{"formula": "S5Sb4Se", "sg": "Cm, no. 8", "xc": "PBEsol+D3", "formation enthalpy [eV per atom]": -0.4}
{"formula": "Bi4S3Se3", "sg": "Pm, no. 6", "case": "two-dimensional crystal, 1 ML", "xc": "rVV10", "ionization potential [eV]": 5.5}
{"formula": "BiSb3Se3Te3", "sg": "P1, no. 1", "case": "Cd substituting for Sb (next to 2 Se and 4 Te), 1 out of 9", "xc": "PBEsol+D3", "remark": "doubtful: it includes the strain energy of another functional's geometry", "substitution energy E_sub [eV]": -0.3}
{"formula": "Cd7S5Se2", "sg": "R3m, no. 160", "case": "neutral Cd vacancy (site 4 of 7), calculated in a cell of 42 atoms", "xc": "PBE", "remark": "doubtful: the moment doesn't fit the electron count, so bands are partly filled on this k-mesh", "M_tot per cell [μB]": 1.538, "highest spin moment of any atom [μB]": 0.167}
{"formula": "CCr2NNb2", "sg": "P4mm, no. 99", "xc": "SevenNet-l3i5 (machine-learned potential)", "remark": "without LO-TO splitting", "highest phonon wavenumber at q = 0 (without LO–TO splitting) [cm-1]": 670}
{"formula": "OTi3", "sg": "P-31c, no. 163", "case": "neutral B at an interstitial site, 48-atom host supercell, Ti-rich regime", "xc": "PET-OMAD-S+D3(BJ) (machine-learned potential)", "E_form [eV]": -0.6}
{"formula": "Pb5Se6Sn", "sg": "C2/m, no. 12", "case": "(010) facet, 6.4 Å thick", "xc": "PBEsol", "mean distance to the closest neighbouring atom [Å]": 2.913, "separation of the film's two opposite outermost atomic planes [Å]": 4.083, "shortest interatomic contact [Å]": 2.835}
{"formula": "PdPt3S4", "sg": "Fmmm, no. 69", "xc": "PBEsol", "transverse sound velocity vt of the polycrystalline aggregate [km/s]": 1.806, "Debye temperature from elastic wave velocities [K]": 230.9}
{"formula": "AlInO3", "sg": "P6_3/mmc, no. 194", "case": "P substituting for O (4-fold site), 1 out of 18", "xc": "r²SCAN", "a-axis lattice constant [Å]": 3.269, "cell parameter along the c axis [Å]": 12.38, "d_avg (doped site to nearest atom) [Å]": 2.238, "relative change in volume per atom [%]": 5.173}
{"formula": "NiPtRu2", "sg": "P4mm, no. 99", "case": "(110) facet, 3.8 Å thick", "xc": "PBEsol", "work function Φ [eV]": 5.3}
{"formula": "MgCdTe2", "sg": "P3m1", "xc": "PBE", "a-axis lattice constant [Å]": 4.643, "cell parameter along the c axis [Å]": 7.577, "ρ [g cm⁻³]": 4.601, "mean distance to the closest neighbouring atom [Å]": 2.833, "mean Te–neighbor distance (4 nearest neighbors) [Å]": 2.843}
{"formula": "O2PbZn", "sg": "P2_1/m, no. 11", "case": "(010) facet, 5.5 Å thick", "xc": "r²SCAN", "mean distance to the closest neighbouring atom [Å]": 1.919, "separation of the film's two opposite outermost atomic planes [Å]": 3.669, "shortest interatomic contact [Å]": 1.755}
{"formula": "TaNbSi2C4", "sg": "P3m1", "case": "Ga substituting for Si (site 1 of 2), 1 in 8", "xc": "PBEsol", "density of states N(E) averaged over approximately EF ± 0.4 eV [states/eV per atom]": 0.346}
{"formula": "GeSi5W3", "sg": "Cm, no. 8", "xc": "PET-OMAD-S (machine-learned potential)", "GH [GPa]": 163.4, "E_Hill [GPa]": 389.2}
{"formula": "HgP6Sn3Zn2", "sg": "P-4m2, no. 115", "xc": "revPBE", "theoretical gap between the highest occupied and lowest unoccupied levels [eV]": 0.022}
{"formula": "GePdPtSi", "sg": "Pm, no. 6", "xc": "PBE", "formation enthalpy [eV per atom]": -0.5}